DFT results

Q: What does LAK give for the N_O defect (site 1 of 2) in LiGaMn2O6 in #146 (8.33% N) (remark: doubtful)?
A: The net spin moment of the cell is 11 μB and the largest spin moment on one atom is 2.901 μB.

Task: estimate the r²SCAN result for Ge substituting for P (site 1 of 8) in In5Al3P8 in Cm (1 in 16) (remark: doubtful: the moment doesn't fit the electron count, so bands are partly filled on this k-mesh).
Answer: net spin moment of the cell 0.556 μB and largest spin moment on one atom 0.143 μB

Task: estimate the mBEEF result for the Ta_Te defect in TeO3 (tellurium trioxide) in #182 (1 in 12).
Answer: net spin moment of the cell 0.999 μB and largest spin moment on one atom 0.087 μB

Q: What does PBEsol give for the neutral In_P defect (site 5 of 5) in In2Al6P5As3 in #156 (48-atom cell) (remark: doubtful: the moment doesn't fit the electron count, so bands are partly filled on this k-mesh)?
A: The net spin moment of the cell is 1.748 μB and the largest spin moment on one atom is 0.229 μB.

Q: What does PBE0 give for the neutral Cu_i defect in MgZn4S3Te2 in #8 (30-atom cell) (remark: doubtful)?
A: The net spin moment of the cell is 0.500 μB and the largest spin moment on one atom is 0.050 μB.

Task: estimate the r²SCAN result for a neutral Sr interstitial in Sr2V2O7 in P-1 (44-atom cell).
Answer: net spin moment of the cell 2 μB and largest spin moment on one atom 0.750 μB

Q: What does mTASK give for the Pd_Cu defect in delafossite copper gallium oxide in #166 (25% Pd)?
A: The net spin moment of the cell is 1 μB and the largest spin moment on one atom is 0.452 μB.

Q: What does PBEsol give for the As_S defect (site 3 of 4) in RbSbS2 in #2 (1 in 16)?
A: The net spin moment of the cell is 1 μB and the largest spin moment on one atom is 0.372 μB.

Q: What does MS-PBEl give for a neutral In vacancy (site 1 of 2) in Cu2In2SiS6 in Cc (44-atom cell) (remark: doubtful: the moment doesn't fit the electron count, so bands are partly filled on this k-mesh)?
A: The net spin moment of the cell is 0.754 μB and the largest spin moment on one atom is 0.230 μB.

Task: estimate the r2SCAN+D4 result for Hg3Zn12S3As2Se10 in #8 (middle pair) (remark: doubtful).
Answer: net spin moment of the cell 0.367 μB and largest spin moment on one atom 0.067 μB

Task: estimate the PBEsol result for the Cu_Ag defect in Co4AgAl5 in #123 (1 in 4) (remark: doubtful).
Answer: net spin moment of the cell 0.984 μB

Task: estimate the PBEsol result for a neutral vanadium antisite on the strontium site in SrAgVO4 in #11 (28-atom cell) (remark: doubtful: the moment doesn't fit the electron count, so bands are partly filled on this k-mesh).
Answer: net spin moment of the cell 1.5 μB and largest spin moment on one atom 1.118 μB

Q: What does WC give for Ga substituting for Zn in ZnAl2Te4 in P-42m (1 in 4) (remark: doubtful)?
A: The net spin moment of the cell is 0.006 μB and the largest spin moment on one atom is 0.001 μB.

Q: What does mTASK give for the P_O defect (site 4 of 10) in BaTa6O16 in #38 (1 in 32)?
A: The net spin moment of the cell is 0.995 μB and the largest spin moment on one atom is 0.420 μB.

Task: estimate the r2SCAN+rVV10 result for the neutral V_Li defect in Li2MnI5 in #8 (32-atom cell) (remark: doubtful: the moment doesn't fit the electron count, so bands are partly filled on this k-mesh).
Answer: net spin moment of the cell 15.25 μB and largest spin moment on one atom 4.083 μB

Q: What does PBEsol give for the Zn_Bi defect in Bi2O2Se (bismuth oxyselenide) in #139 (1 in 10) (remark: doubtful)?
A: The net spin moment of the cell is 0.988 μB.